DFT results

Formula, Space group, Case, Theory, Remark, Isotropic hyperfine interaction with the ²⁹Si nucleus [MHz], ²⁹Si anisotropic HFCC A_aniso (A∥ = A_iso + 2A_aniso) [MHz]
diamond cubic Si, Fd-3m, "interstitial Zr, charge +2, spin 1, about C3v symmetry, nucleus: Si with 4 Si at 2.33 to 2.36 Å, 4.85 Å from the atom with the most spin, mean of 3 alike", r2SCAN on HSE06 geometries, the isotropic part lacks core polarization, -11.1, -0.75